Relaxed structures from a DFT study of Hg on Zn's site at the threading edge (a-type) dislocation in ZnO (P63mc)

They can include metastable forms and reference structures, such as a clean host or a free molecule. Learned potentials proposed many of the starting structures, and made any amorphous part.

The defect in the dipole's cell (HgO340Zn339, charge -2), relaxed in r2SCAN:
680
Lattice="27.3351 0 0 1.646 28.0585 -0.0001 0 0 10.4225" pbc="T T T"
Zn 6.218 9.197 0.006
Zn 9.132 9.194 0.009
Zn 7.674 12.092 0.006
Zn 9.234 14.896 0.002
Zn 10.801 17.695 0
O 6.206 9.239 1.945
O 9.145 9.237 1.949
O 22.879 11.261 1.949
O 25.957 11.397 1.948
O 1.631 11.657 1.949
O 4.583 11.963 1.947
O 21.322 14.08 1.927
O 24.382 14.175 1.927
O 18.295 14.266 1.942
O 27.369 14.476 1.932
O 3.028 14.732 1.941
O 22.827 16.898 1.875
O 19.846 17.045 1.899
O 25.776 17.29 1.909
O 16.884 17.355 1.939
O 1.456 17.52 1.923
O 4.534 17.687 1.941
O 21.404 19.923 1.892
O 24.067 20.089 1.895
O 18.559 20.19 1.903
O 27.089 20.301 1.875
O 2.885 20.449 1.914
O 15.542 20.354 1.945
O 6.067 20.528 1.947
O 28.267 23.063 1.908
O 4.333 23.226 1.948
O 22.949 25.45 1.928
O 26.376 25.572 1.921
O 19.615 0.151 1.966
O 22.998 0.153 1.952
O 16.226 0.264 1.973
O 26.442 0.296 1.963
O 2.569 0.505 1.972
O 12.799 0.468 1.981
O 5.999 0.665 1.985
O 9.384 0.652 1.988
O 17.949 2.912 1.974
O 21.315 2.861 1.967
O 24.691 2.907 1.964
O 14.559 3.046 1.98
O 0.786 3.055 1.973
O 4.245 3.275 1.985
O 11.127 3.264 1.989
O 7.69 3.464 2.003
O 19.66 5.618 1.971
O 22.984 5.611 1.968
O 16.328 5.706 1.976
O 26.331 5.688 1.968
O 2.395 5.861 1.974
O 12.959 5.872 1.98
O 5.859 6.172 1.993
O 9.512 6.167 1.995
O 21.326 8.413 1.963
O 18.15 8.478 1.966
O 24.509 8.454 1.96
O 15.023 8.64 1.969
O 27.653 8.603 1.959
O 3.365 8.845 1.956
O 11.984 8.856 1.964
O 19.777 11.281 1.953
O 16.719 11.456 1.96
O 13.709 11.684 1.962
O 10.763 11.971 1.956
O 7.676 12.105 1.958
O 15.302 14.519 1.954
O 12.312 14.753 1.96
O 6.106 14.896 1.955
O 9.239 14.9 1.962
O 13.875 17.558 1.956
O 7.67 17.742 1.958
O 10.802 17.697 1.963
O 9.262 20.536 1.961
O 12.432 20.473 1.959
O 21.117 22.721 1.973
O 17.652 22.962 1.961
O 14.288 23.15 1.965
O 7.659 23.282 1.965
O 10.97 23.257 1.97
O 19.54 25.533 1.961
O 16.103 25.744 1.97
O 2.541 25.814 1.95
O 12.7 25.927 1.977
O 5.96 25.968 1.968
O 9.333 26.002 1.977
Zn 22.807 18.726 2.5
Zn 19.913 18.899 2.507
Zn 25.642 19.167 2.537
Zn 1.348 19.397 2.529
Zn 19.351 21.923 2.51
Zn 26.58 22.094 2.541
Zn 2.648 22.31 2.523
Zn 21.244 24.594 2.543
Zn 28.165 24.923 2.53
Zn 19.626 2.02 2.587
Zn 23.014 2.019 2.581
Zn 16.229 2.139 2.594
Zn 26.432 2.168 2.585
Zn 12.798 2.348 2.6
Zn 2.556 2.381 2.594
Zn 9.367 2.541 2.604
Zn 6.003 2.552 2.602
Zn 21.322 4.725 2.593
Zn 17.978 4.778 2.598
Zn 24.672 4.772 2.591
Zn 0.726 4.922 2.595
Zn 14.612 4.915 2.601
Zn 4.176 5.142 2.604
Zn 11.185 5.134 2.607
Zn 7.683 5.365 2.61
Zn 19.723 7.479 2.602
Zn 22.93 7.472 2.599
Zn 26.124 7.542 2.598
Zn 16.54 7.56 2.606
Zn 1.924 7.68 2.599
Zn 13.427 7.693 2.607
Zn 4.941 7.88 2.603
Zn 10.41 7.879 2.607
Zn 18.196 10.334 2.602
Zn 21.325 10.271 2.597
Zn 24.462 10.312 2.595
Zn 15.136 10.495 2.604
Zn 27.549 10.459 2.593
Zn 3.22 10.698 2.59
Zn 12.127 10.707 2.6
Zn 6.164 11.069 2.612
Zn 9.182 11.066 2.617
Zn 19.757 13.133 2.586
Zn 22.885 13.116 2.581
Zn 16.717 13.313 2.593
Zn 25.974 13.255 2.578
Zn 1.62 13.521 2.579
Zn 13.723 13.543 2.596
Zn 4.612 13.809 2.597
Zn 10.729 13.813 2.608
Zn 7.67 13.944 2.613
Zn 21.302 15.925 2.557
Zn 24.425 16.03 2.555
Zn 18.275 16.121 2.575
Zn 27.361 16.347 2.562
Zn 15.312 16.381 2.588
Zn 3.038 16.593 2.578
Zn 12.295 16.605 2.602
Zn 6.109 16.75 2.597
Zn 9.219 16.751 2.607
Zn 17.012 19.218 2.575
Zn 13.959 19.417 2.591
Zn 4.479 19.552 2.572
Zn 7.658 19.602 2.593
Zn 10.83 19.555 2.598
Zn 22.878 21.633 2.578
Zn 15.941 22.187 2.56
Zn 12.61 22.33 2.584
Zn 5.995 22.392 2.575
Zn 9.305 22.399 2.589
Zn 24.68 24.679 2.586
Zn 17.785 24.823 2.571
Zn 14.366 25.018 2.585
Zn 4.272 25.09 2.574
Zn 7.647 25.15 2.59
Zn 10.999 25.124 2.594
Zn 22.96 27.327 2.562
Zn 19.551 27.409 2.58
Zn 26.389 27.45 2.554
Zn 16.118 27.62 2.589
Zn 2.52 27.683 2.578
Zn 5.958 27.843 2.591
Zn 12.699 27.805 2.596
Zn 9.332 27.877 2.6
Zn 7.672 8.378 2.79
O 24.696 22.731 2.907
O 22.877 18.653 4.444
O 19.745 13.112 4.547
O 22.888 13.095 4.542
O 25.992 13.231 4.54
O 1.635 13.507 4.548
O 21.292 15.889 4.51
O 24.453 15.988 4.51
O 18.262 16.097 4.535
O 27.369 16.334 4.532
O 3.064 16.56 4.542
O 19.872 18.858 4.465
O 16.997 19.198 4.545
O 25.653 19.179 4.511
O 1.408 19.348 4.499
O 4.511 19.531 4.543
O 19.246 21.949 4.529
O 26.882 22.109 4.511
O 2.763 22.307 4.506
O 28.225 25.011 4.518
O 26.426 27.584 4.539
O 19.614 2.059 4.575
O 23.01 2.066 4.569
O 16.222 2.164 4.582
O 26.447 2.237 4.569
O 2.568 2.42 4.582
O 12.794 2.371 4.589
O 9.372 2.546 4.598
O 6.005 2.561 4.595
O 21.318 4.75 4.573
O 17.973 4.799 4.579
O 24.671 4.802 4.572
O 14.609 4.932 4.584
O 0.733 4.957 4.576
O 4.188 5.167 4.59
O 11.179 5.152 4.594
O 7.687 5.327 4.611
O 19.72 7.485 4.569
O 22.927 7.48 4.566
O 26.124 7.549 4.563
O 16.539 7.563 4.571
O 1.925 7.688 4.56
O 13.429 7.694 4.569
O 4.933 7.883 4.558
O 10.422 7.878 4.562
O 7.675 8.057 4.622
O 18.187 10.325 4.565
O 21.321 10.264 4.561
O 24.466 10.303 4.558
O 27.559 10.448 4.557
O 15.126 10.485 4.569
O 3.231 10.696 4.556
O 12.118 10.703 4.566
O 6.189 11.014 4.559
O 9.162 11.012 4.564
O 16.701 13.295 4.558
O 13.707 13.528 4.565
O 4.636 13.778 4.555
O 10.713 13.788 4.567
O 7.674 13.914 4.565
O 15.299 16.362 4.557
O 12.285 16.588 4.568
O 6.125 16.728 4.558
O 9.22 16.734 4.568
O 13.952 19.402 4.563
O 10.831 19.544 4.569
O 7.672 19.592 4.563
O 22.518 21.445 4.567
O 15.903 22.192 4.558
O 12.6 22.332 4.571
O 6.034 22.395 4.557
O 9.315 22.402 4.571
O 21.225 24.62 4.559
O 17.767 24.854 4.568
O 14.358 25.037 4.576
O 24.748 24.962 4.58
O 4.299 25.122 4.561
O 11 25.14 4.58
O 7.659 25.168 4.575
O 19.539 27.438 4.576
O 22.938 27.399 4.556
O 16.109 27.648 4.58
O 2.543 27.746 4.566
O 12.698 27.823 4.587
O 5.968 27.87 4.579
O 9.336 27.894 4.588
Zn 25.075 22.98 4.919
Zn 21.429 19.834 5.048
Zn 25.76 17.327 5.146
Zn 27.133 20.296 5.138
Zn 21.076 22.708 5.126
Zn 28.399 23.133 5.141
Zn 19.619 0.165 5.188
Zn 23.002 0.155 5.167
Zn 16.234 0.272 5.193
Zn 26.453 0.346 5.183
Zn 2.571 0.532 5.194
Zn 12.803 0.482 5.2
Zn 5.996 0.673 5.202
Zn 9.386 0.657 5.205
Zn 17.95 2.921 5.197
Zn 21.317 2.866 5.19
Zn 24.688 2.916 5.185
Zn 0.79 3.082 5.191
Zn 14.561 3.056 5.199
Zn 4.249 3.297 5.197
Zn 11.125 3.28 5.2
Zn 7.689 3.443 5.204
Zn 19.661 5.618 5.196
Zn 22.984 5.611 5.192
Zn 16.324 5.707 5.194
Zn 26.333 5.689 5.186
Zn 2.413 5.87 5.175
Zn 12.943 5.874 5.182
Zn 5.903 6.211 5.158
Zn 9.466 6.2 5.161
Zn 21.327 8.409 5.201
Zn 24.507 8.448 5.198
Zn 18.153 8.471 5.204
Zn 15.029 8.629 5.205
Zn 27.649 8.595 5.196
Zn 3.351 8.847 5.197
Zn 11.997 8.85 5.205
Zn 6.217 9.199 5.217
Zn 9.131 9.194 5.22
Zn 19.776 11.275 5.202
Zn 22.882 11.257 5.198
Zn 16.717 11.449 5.203
Zn 25.962 11.393 5.194
Zn 1.628 11.658 5.19
Zn 13.709 11.677 5.204
Zn 4.591 11.947 5.2
Zn 10.752 11.953 5.208
Zn 7.673 12.092 5.217
Zn 21.325 14.075 5.186
Zn 24.395 14.171 5.18
Zn 18.295 14.263 5.188
Zn 15.299 14.513 5.196
Zn 27.368 14.489 5.173
Zn 3.033 14.725 5.189
Zn 12.304 14.744 5.207
Zn 6.104 14.893 5.206
Zn 9.233 14.896 5.213
Zn 22.842 16.891 5.15
Zn 19.864 17.053 5.162
Zn 16.896 17.35 5.18
Zn 1.459 17.522 5.171
Zn 13.879 17.553 5.203
Zn 4.528 17.687 5.189
Zn 7.664 17.744 5.206
Zn 10.8 17.696 5.211
Zn 24.038 20.1 5.18
Zn 18.604 20.172 5.17
Zn 15.559 20.354 5.193
Zn 2.879 20.46 5.162
Zn 6.06 20.535 5.191
Zn 9.261 20.542 5.205
Zn 12.44 20.476 5.205
Zn 17.655 22.968 5.162
Zn 4.35 23.242 5.178
Zn 14.295 23.161 5.192
Zn 7.663 23.295 5.196
Zn 10.975 23.267 5.201
Zn 19.557 25.533 5.18
Zn 22.948 25.48 5.179
Zn 26.464 25.696 5.19
Zn 16.114 25.757 5.191
Zn 2.549 25.856 5.178
Zn 12.706 25.938 5.2
Zn 5.959 25.985 5.194
Zn 9.333 26.014 5.202
O 25.078 22.944 6.842
O 21.389 19.806 6.992
O 21.322 14.078 7.138
O 24.384 14.174 7.136
O 27.363 14.489 7.143
O 22.833 16.883 7.094
O 19.842 17.042 7.115
O 25.76 17.322 7.116
O 16.881 17.352 7.148
O 1.461 17.524 7.132
O 18.555 20.19 7.128
O 24.031 20.164 7.123
O 27.111 20.273 7.08
O 2.895 20.447 7.127
O 20.998 22.718 7.119
O 17.611 22.976 7.148
O 28.409 23.121 7.096
O 19.621 0.147 7.178
O 22.998 0.155 7.163
O 16.228 0.263 7.184
O 26.458 0.331 7.171
O 2.579 0.519 7.183
O 12.798 0.471 7.191
O 6.003 0.67 7.196
O 9.385 0.654 7.199
O 17.951 2.91 7.185
O 21.312 2.864 7.177
O 24.689 2.913 7.176
O 14.56 3.045 7.191
O 0.793 3.069 7.183
O 4.25 3.281 7.196
O 11.128 3.265 7.2
O 7.692 3.467 7.214
O 19.659 5.619 7.182
O 22.982 5.613 7.179
O 16.328 5.706 7.187
O 26.331 5.69 7.18
O 2.399 5.867 7.184
O 12.959 5.872 7.191
O 5.861 6.176 7.204
O 9.513 6.167 7.206
O 21.326 8.414 7.174
O 18.15 8.478 7.177
O 24.508 8.456 7.171
O 15.023 8.639 7.18
O 27.653 8.605 7.17
O 3.365 8.85 7.167
O 11.984 8.856 7.174
O 6.207 9.241 7.156
O 9.145 9.236 7.161
O 19.776 11.28 7.165
O 22.879 11.262 7.16
O 25.958 11.399 7.159
O 16.718 11.454 7.171
O 1.629 11.662 7.16
O 13.709 11.683 7.173
O 4.583 11.964 7.157
O 10.763 11.97 7.167
O 7.676 12.105 7.169
O 18.294 14.262 7.151
O 15.301 14.518 7.166
O 3.028 14.732 7.152
O 12.312 14.752 7.17
O 6.106 14.894 7.166
O 9.24 14.899 7.173
O 13.874 17.557 7.167
O 4.536 17.682 7.152
O 7.671 17.739 7.169
O 10.802 17.695 7.174
O 15.535 20.355 7.156
O 6.073 20.526 7.158
O 9.263 20.535 7.172
O 12.43 20.473 7.17
O 4.365 23.229 7.152
O 14.276 23.155 7.171
O 7.67 23.284 7.173
O 10.969 23.258 7.179
O 22.919 25.436 7.163
O 19.53 25.529 7.173
O 26.486 25.664 7.157
O 2.576 25.845 7.16
O 16.095 25.751 7.178
O 12.699 25.93 7.187
O 5.973 25.975 7.178
O 9.336 26.005 7.188
Zn 26.674 22.159 7.612
Zn 22.836 18.699 7.724
Zn 19.895 18.893 7.75
Zn 22.436 21.396 7.67
Zn 24.754 24.647 7.671
Zn 19.628 2.015 7.799
Zn 23.009 2.022 7.79
Zn 16.231 2.138 7.805
Zn 26.438 2.193 7.8
Zn 12.799 2.35 7.811
Zn 2.561 2.392 7.806
Zn 9.368 2.543 7.815
Zn 6.005 2.556 7.813
Zn 21.321 4.727 7.805
Zn 17.979 4.776 7.809
Zn 24.67 4.777 7.803
Zn 0.729 4.933 7.807
Zn 14.612 4.914 7.812
Zn 4.179 5.147 7.816
Zn 11.185 5.135 7.818
Zn 7.684 5.367 7.821
Zn 19.722 7.48 7.814
Zn 22.929 7.474 7.81
Zn 26.124 7.545 7.809
Zn 16.54 7.559 7.817
Zn 1.925 7.685 7.81
Zn 13.427 7.693 7.818
Zn 4.941 7.883 7.813
Zn 10.411 7.88 7.818
Zn 18.195 10.333 7.814
Zn 21.325 10.272 7.809
Zn 24.462 10.314 7.806
Zn 15.135 10.494 7.815
Zn 27.549 10.462 7.804
Zn 3.218 10.702 7.801
Zn 12.127 10.707 7.811
Zn 6.163 11.069 7.824
Zn 9.182 11.066 7.828
Zn 19.756 13.131 7.799
Zn 22.886 13.117 7.792
Zn 16.715 13.311 7.804
Zn 25.977 13.257 7.789
Zn 1.614 13.529 7.788
Zn 13.722 13.542 7.807
Zn 4.611 13.809 7.809
Zn 10.729 13.812 7.82
Zn 7.67 13.943 7.825
Zn 21.297 15.921 7.771
Zn 24.441 16.026 7.766
Zn 18.269 16.116 7.783
Zn 15.309 16.38 7.8
Zn 27.349 16.37 7.765
Zn 3.036 16.592 7.79
Zn 12.295 16.604 7.814
Zn 6.111 16.747 7.81
Zn 9.22 16.749 7.819
Zn 16.998 19.214 7.784
Zn 25.63 19.219 7.755
Zn 1.356 19.399 7.769
Zn 13.954 19.415 7.803
Zn 4.487 19.546 7.783
Zn 7.662 19.599 7.805
Zn 10.83 19.553 7.81
Zn 19.253 21.957 7.75
Zn 15.917 22.19 7.773
Zn 2.701 22.305 7.773
Zn 12.604 22.33 7.796
Zn 6.014 22.39 7.788
Zn 9.309 22.397 7.801
Zn 21.228 24.571 7.766
Zn 17.771 24.831 7.78
Zn 28.216 24.943 7.769
Zn 14.361 25.021 7.796
Zn 4.288 25.092 7.781
Zn 11 25.125 7.805
Zn 7.653 25.151 7.801
Zn 22.968 27.308 7.788
Zn 19.556 27.405 7.788
Zn 26.406 27.501 7.799
Zn 16.117 27.624 7.799
Zn 2.528 27.706 7.79
Zn 5.962 27.848 7.802
Zn 12.699 27.807 7.807
Zn 9.333 27.879 7.811
Zn 7.672 8.377 8.001
O 26.99 22.051 9.533
O 22.272 21.426 9.615
O 24.72 24.973 9.62
O 21.307 15.9 9.722
O 24.451 15.984 9.72
O 18.261 16.094 9.744
O 27.38 16.313 9.734
O 22.893 18.695 9.668
O 19.893 18.86 9.699
O 25.691 19.13 9.713
O 1.42 19.332 9.733
O 19.613 2.061 9.786
O 23.01 2.063 9.778
O 16.22 2.168 9.793
O 26.446 2.23 9.785
O 2.567 2.42 9.795
O 12.793 2.373 9.801
O 9.371 2.547 9.809
O 6.005 2.562 9.807
O 21.318 4.748 9.785
O 17.973 4.8 9.79
O 24.671 4.799 9.784
O 14.609 4.934 9.795
O 0.732 4.955 9.788
O 4.188 5.166 9.802
O 11.179 5.154 9.806
O 7.687 5.327 9.822
O 19.72 7.485 9.781
O 22.927 7.478 9.777
O 26.123 7.548 9.774
O 16.539 7.564 9.782
O 1.925 7.686 9.771
O 13.43 7.695 9.78
O 4.934 7.881 9.768
O 10.423 7.879 9.774
O 7.676 8.057 9.833
O 18.189 10.326 9.777
O 21.321 10.264 9.772
O 24.465 10.301 9.769
O 27.559 10.445 9.768
O 15.126 10.485 9.78
O 3.232 10.693 9.767
O 12.118 10.703 9.778
O 6.191 11.013 9.77
O 9.163 11.012 9.775
O 19.75 13.117 9.759
O 22.887 13.094 9.753
O 25.99 13.226 9.751
O 16.702 13.295 9.769
O 1.64 13.498 9.757
O 13.708 13.528 9.777
O 4.639 13.775 9.766
O 10.714 13.788 9.778
O 7.676 13.914 9.777
O 15.3 16.362 9.769
O 3.071 16.553 9.754
O 12.286 16.588 9.779
O 6.127 16.727 9.77
O 9.221 16.733 9.78
O 16.996 19.195 9.752
O 13.952 19.402 9.775
O 4.518 19.529 9.753
O 10.832 19.544 9.781
O 7.674 19.591 9.775
O 19.195 21.973 9.758
O 15.888 22.193 9.772
O 2.777 22.316 9.754
O 12.596 22.331 9.783
O 6.042 22.396 9.77
O 9.316 22.402 9.783
O 21.2 24.622 9.778
O 17.752 24.861 9.778
O 14.353 25.039 9.787
O 28.224 25 9.764
O 4.304 25.126 9.772
O 10.999 25.14 9.791
O 7.661 25.169 9.787
O 19.531 27.444 9.784
O 22.93 27.401 9.778
O 26.423 27.567 9.784
O 2.544 27.743 9.78
O 16.105 27.653 9.791
O 12.696 27.825 9.798
O 5.969 27.873 9.792
O 9.336 27.896 9.799
Zn 27.123 20.316 10.325
Zn 28.353 23.105 10.346
Zn 22.959 25.455 10.34
Zn 26.41 25.63 10.339
Zn 19.612 0.165 10.397
Zn 22.996 0.15 10.377
Zn 16.229 0.276 10.404
Zn 26.453 0.335 10.396
Zn 2.571 0.531 10.405
Zn 12.8 0.486 10.412
Zn 5.997 0.674 10.414
Zn 9.386 0.659 10.416
Zn 17.949 2.922 10.408
Zn 21.316 2.864 10.401
Zn 24.687 2.912 10.396
Zn 0.788 3.079 10.404
Zn 14.56 3.058 10.41
Zn 4.249 3.296 10.409
Zn 11.124 3.282 10.412
Zn 7.689 3.444 10.416
Zn 19.661 5.618 10.407
Zn 22.984 5.61 10.404
Zn 16.324 5.708 10.405
Zn 26.332 5.688 10.397
Zn 2.412 5.868 10.387
Zn 12.943 5.875 10.393
Zn 5.902 6.209 10.369
Zn 9.465 6.202 10.372
Zn 21.327 8.409 10.413
Zn 24.507 8.447 10.409
Zn 18.154 8.472 10.415
Zn 15.029 8.63 10.417
Zn 27.648 8.592 10.408
Zn 3.352 8.844 10.409
Zn 11.997 8.851 10.417
Zn 19.778 11.279 10.413
Zn 22.882 11.257 10.41
Zn 16.718 11.448 10.415
Zn 25.962 11.389 10.405
Zn 1.629 11.652 10.402
Zn 13.71 11.677 10.416
Zn 4.592 11.945 10.411
Zn 10.752 11.953 10.42
Zn 21.33 14.084 10.397
Zn 24.395 14.17 10.394
Zn 18.295 14.261 10.402
Zn 15.3 14.512 10.407
Zn 27.372 14.476 10.383
Zn 3.035 14.719 10.401
Zn 12.305 14.744 10.418
Zn 6.105 14.892 10.417
Zn 22.856 16.917 10.355
Zn 19.863 17.046 10.369
Zn 16.898 17.349 10.394
Zn 25.776 17.304 10.358
Zn 1.459 17.506 10.381
Zn 13.88 17.552 10.414
Zn 4.528 17.687 10.4
Zn 7.665 17.744 10.418
Zn 21.438 19.83 10.39
Zn 24.093 20.14 10.357
Zn 18.603 20.178 10.367
Zn 15.562 20.351 10.406
Zn 2.882 20.458 10.369
Zn 6.063 20.535 10.403
Zn 9.263 20.541 10.417
Zn 12.44 20.475 10.417
Zn 21.049 22.718 10.396
Hg 24.679 22.693 10.358
Zn 17.625 22.983 10.401
Zn 14.286 23.164 10.408
Zn 4.365 23.251 10.395
Zn 7.668 23.297 10.41
Zn 10.973 23.268 10.415
Zn 19.543 25.54 10.387
Zn 16.104 25.764 10.404
Zn 2.551 25.851 10.388
Zn 12.703 25.941 10.412
Zn 5.962 25.989 10.405
Zn 9.334 26.016 10.414
